Computed values

* MoBr(CO)⁻(g) → MoBr⁻(g) + CO(g): ωB97M-V//ωB97X-D3(BJ) (remark: not checked against measurements) energy change on dissociation at 0 K 1.45 eV
* wurtzite AlN with La on 8.33% of the cation sites, stress-free, one quasi-random Al44La4N48 cell, lowest unconstrained path found for polarization reversal in 48 formula units: HSE06 on r²SCAN+rVV10 geometries calculated electronic band gap (at the transition state) 4.05 eV
* La-substituted wurtzite ZnO (cation-site fraction 12.5%) with compensating cation vacancies (cation-site fraction 6.25%), no applied stress, one SQS realization with cell contents Zn39La6O48: r²SCAN+rVV10 (remark: not checked against measurements; the cell is held, and may deform if free) ε⊥^S (static, E ⊥ c) 13.25, ε33^S (static) 12.46
* F interstitial at the Σ5 (210)[001] symmetric tilt grain boundary in CsCl-type RuAl, minimum-energy interstitial configuration, one solute per 1.19 nm²: r²SCAN (remark: not checked against measurements) segregation energy, E_seg, with the solute at an interstitial site in bulk RuAl as reference (negative for attraction) -1.75 eV
* zinc-blende-type Al0.75Sc0.25N alloyed with Lu at a cation fraction of 8.33%, no applied stress, one SQS realization with cell contents Al32Sc12Lu4N48: r²SCAN+rVV10 (remark: the same calculation in HSE06 missed its lab check) calculated electronic band gap (counting any defect levels) 3.15 eV
* the gas-phase dissociation SiF3(OCH2CF3)⁺ → SiF3 + OCH2CF3⁺ (rearranged): ωB97M-V//ωB97X-D3(BJ) (remark: not checked against measurements) energy change on dissociation at 0 K 1.85 eV
* 2×1 reconstruction of Si(100) with one OH and one H coadsorbed on each dimer and OH at the same end of every dimer in a row, reaction aniline → NHPh* + H* (by N-H scission, opening one of the surface's Si-Si bonds), 1.18 nm² slab cell, gas phase at 10 Pa: transition-state theory on rev-vdW-DF2//r²SCAN+rVV10 (remark: this method missed its lab check on sticking probabilities; the product can fall back, so it assumes a further step that takes 1 s; the saddle covers only part of the step) base-10 logarithm of the per-site net rate in s⁻¹ at 150 °C, assuming no competing reactions -7.6, base-10 logarithm of the per-site net rate in s⁻¹ at 250 °C, assuming no competing reactions -6.8, base-10 logarithm of the per-site net rate in s⁻¹ at 350 °C, assuming no competing reactions -7.7, base-10 logarithm of the per-site net rate in s⁻¹ at 450 °C, assuming no competing reactions -8.5
* a-In–Ga–Zn–O with cation ratio In:Ga:Zn = 1:3:6, O atom (neighbours Ga at 1.84 Å (which has 3 O), Ga at 1.85 Å (4 O), Zn at 1.96 Å (4 O); 3.06 Å from the defect) at an O vacancy (charge +1; the missing O was bonded to 2 Ga and 2 Zn; nearest metals Ga at 1.9 Å, Zn at 2.4 Å, Zn at 2.4 Å, Ga at 2.7 Å and Ga at 3.5 Å): HSE06 on r²SCAN geometries (remark: not checked against measurements; a learned potential made the glass; this form is never the stable one in HSE06) one-third of the trace of the ¹⁷O hyperfine tensor -39.9 MHz, ¹⁷O hyperfine tensor eigenvalue closest to zero -25.8 MHz, intermediate-magnitude principal component of the oxygen-17 hyperfine interaction -26.1 MHz, principal value of A(¹⁷O) with the largest magnitude -67.8 MHz
* a-In–Ga–Zn–O with cation ratio In:Ga:Zn = 2:1:2, In atom (bonded to 6 O at 2.11 to 2.28 Å), defect-free, melt-quenched sample 4: r²SCAN with semicore states (remark: such values missed their lab check, which had only other elements; a learned potential made the glass) ¹¹⁵In nuclear quadrupole coupling constant (C_Q) 155 MHz
* a-In–Ga–Zn–O with cation ratio In:Ga:Zn = 3:1:1, O atom (bonded to 2 In and 2 Zn at 1.92 to 2.18 Å), defect-free, melt-quenched sample 4: r²SCAN with semicore states (remark: such values missed their lab check; a learned potential made the glass) C_Q(¹⁷O) 2.58 MHz
* gas-phase dissociative ionization e⁻ + InMeF → InMe⁺ + F + 2 e⁻: PBE0-D3(BJ)//ωB97X-D3(BJ) (remark: not checked against measurements) thermodynamic threshold energy at 0 K 10.91 eV
* neutral loss of OH on electron ionization of gaseous SnH3(OH) (products: SnH3⁺ + OH + 2 e⁻): r²SCAN-D4//ωB97X-D3(BJ) (remark: not checked against measurements) thermodynamic threshold energy at 0 K 11.44 eV
* one Zr atom on free-standing graphene with a trivacancy, at the transition state for passing through: r²SCAN+rVV10 d⊥ from the sheet mid-plane 0.00 Å, Zr Bader charge 2.09 e, Hirshfeld-partitioned spin magnetization on Zr 0.00 Bohr magnetons, total magnetic moment 0 Bohr magnetons, shortest Zr–C distance d_min 2.09 Å, deformation energy, E_def, of the 2D sheet 2.55 eV
* substitutional Cl on the O site in amorphous In-Ga-O (In:Ga = 1:1), O site originally coordinated by two Ga at 1.98 and 2.04 Å and two In at 2.16 and 2.54 Å: HSE06 (relaxed in HSE06) (remark: a learned potential made the glass; not checked against measurements; one site in one model) reaction energy for filling the oxygen vacancy with ½Cl2 (charge state 0 → +1, Fermi level at the CBM, negative if favorable) -2.27 eV, reaction energy for filling the oxygen vacancy with ½Cl2 (charge state +2 → +1, Fermi level at the CBM, negative if favorable) -2.56 eV
* elementary step CC(O)O* + * → CO2* + C* on Ru(10-15): RPBE//rev-vdW-DF2 (remark: not checked against measurements) ΔE_rxn (species adsorbed separately) 0.22 eV
* bare, unpassivated (0001) surface of the α polymorph of Al2O3, reacted MoF6 (split into F4Mo (on Al and O) and 2 × F (on Al)), adsorption density 0.73 nm⁻²: r²SCAN on r²SCAN+rVV10 geometries (remark: other products may be lower) adsorbate-induced vacuum level shift relative to the adsorbate-free surface 1.31 eV